Formula & Space group & Functional & Volume [Å³ per atom] \\
\hline
CaCeI4 & #10 & r2SCAN+rVV10 & 41.4 \\